According to r2SCAN, with independent particles, B4Y (space group P4/mbm, no. 127) has a k (film, λ = 365 nm) of 1.41 and a film refractive index at 365 nm of 2.57.
At the r2SCAN, with independent particles level, Ir4MgSc3 (space group Im-3m, no. 229) shows a k (film, λ = 365 nm) of 1.51 and a film refractive index at 365 nm of 2.71.
According to r2SCAN, with independent particles, B12Pa (space group P63/mmc, no. 194) has a k (film, λ = 365 nm) of 1.89 and a film refractive index at 365 nm of 2.58.
At the r2SCAN+U, with independent particles level, Nb2O3V (space group P4/mmm, no. 123) shows a k (film, λ = 365 nm) of 2.05 and a film refractive index at 365 nm of 2.08.
At the r2SCAN, with independent particles level, InRh2Y (space group Fm-3m, no. 225) shows a k (film, λ = 365 nm) of 2.57 and a film refractive index at 365 nm of 2.41.
At the r2SCAN, with independent particles level, Be4RuSi (space group F-43m, no. 216) shows a k (film, λ = 365 nm) of 2.19 and a film refractive index at 365 nm of 3.91.
At the r2SCAN+U with the gap of HSE06, with independent particles level, OSeTi (space group P213, no. 198) shows a k (film, λ = 365 nm) of 1.85 and a film refractive index at 365 nm of 4.16.
At the r2SCAN, with independent particles level, Ir4NiW5 (space group P4/m, no. 83) shows a k (film, λ = 365 nm) of 3.54 and a film refractive index at 365 nm of 3.31.
At the r2SCAN with the gap of HSE06, with independent particles level, SbSe3Si (space group P21/c, no. 14) shows a k (film, λ = 365 nm) of 1.88 and a film refractive index at 365 nm of 4.16.
According to r2SCAN with the gap of HSE06, with independent particles, BiMg3N (space group Pm-3m, no. 221) has a k (film, λ = 365 nm) of 2.22 and a film refractive index at 365 nm of 4.20.
According to r2SCAN with the gap of HSE06, with independent particles, Ca5Ga2Sb6 (space group Pbam, no. 55) has a k (film, λ = 365 nm) of 2.55 and a film refractive index at 365 nm of 3.57.
At the r2SCAN with the gap of HSE06, with independent particles level, Sc2Ti3O9 (space group Cc) shows a k (film, λ = 365 nm) of 0.00 and a film refractive index at 365 nm of 2.46.